Simulation summary

Na2CdSiO4 [I-42m], (110) surface by r2SCAN (remark: may be polar) => γ_surf 1.7 J m-2
Tl4TiO4 [P-1] by r2SCAN => formation energy -1.6 eV per atom
ZrWN2 [Pnma], (103) surface by r2SCAN => γ_surf 2.0 J m-2
BiSc2AlTe5 [P3m1] by r2SCAN+rVV10 => cell volume per atom 31 Å3/atom